Computed values

lutetium vanadate [C2/c], Rh_V, 1 in 4 by HSE06 hybrid DFT => calculated widest gap near the Fermi level 1.924 eV, calculated gap between filled and empty levels 1.924 eV [experimental value: undoped LuVO4 (I41/amd): band gap = 3.8 eV (single crystal)]
La₂YSc [Cm], neutral V_Y, 36-atom cell by DFT (PBEsol) => density of states within about 0.4 eV of the Fermi level 1.502 states/eV per atom
Mg₂Zn₃Al₂ [C2/m], (010) surface, 10.2 Å film by SevenNet-l3i5 (machine-learned potential) => surface energy 0.7 J/m²
Ga8TeSe3S4 [Cm], As substituting for Se (site 3 of 3), 16.7% As by HSE06+D3(BJ) => calculated widest gap near the Fermi level 1.354 eV, calculated gap between filled and empty levels 0.000 eV
Nb₂WCrC₂ [P4mm] by r2SCAN meta-GGA => density of states within about 0.4 eV of the Fermi level 0.495 states/eV per atom
YbPtGe [Pnma], (010) surface, 6.5 Å film by MACE-MPA-0 (machine-learned potential) => surface energy 1.0 J/m²
IrPdZnSn [I-4m2] by r2SCAN+SOC => density of states within about 0.2 eV of the Fermi level 0.316 states/eV per atom, mean Fermi velocity 7.482 10⁵ m/s
RbCuTe₃ [C2/c] by HSE06 hybrid DFT => calculated band gap 0.0 eV
Au3In3BiSb2 [P3m1], (11-20) surface, 4.6 Å film by r2SCAN meta-GGA => work function 4.4 eV
Y₆ZnGeN₈ [P-42m] by r2SCAN meta-GGA => calculated widest gap near the Fermi level 0.797 eV, calculated gap between filled and empty levels 0.797 eV
Ag₂SiSe₃ [Cmc2₁], (100) surface, 6.0 Å film by HSE06 hybrid DFT => ionization potential 6.0 eV
Ni₃Sb [I4/mmm], neutral V_Sb, 32-atom cell by r2SCAN+SOC => density of states within about 0.4 eV of the Fermi level 1.119 states/eV per atom
Hf₈C₂N₃ [C2/m], (110) surface, 11.0 Å film by HSE06 hybrid DFT => work function 3.0 eV
Pt₃Cu₂Al₁₀ [C2/m], neutral Al_Pt (site 1 of 2), 45-atom cell by BEEF-vdW => density of states within about 0.4 eV of the Fermi level 0.333 states/eV per atom
Sc₃ZrGe₂C₂ [P3m1] by r2SCAN meta-GGA => density of states within about 0.4 eV of the Fermi level 0.260 states/eV per atom
ZrAu2Al [Fm-3m], (110) surface, 9.3 Å film by DFT (PBEsol) => surface energy 1.4 J/m²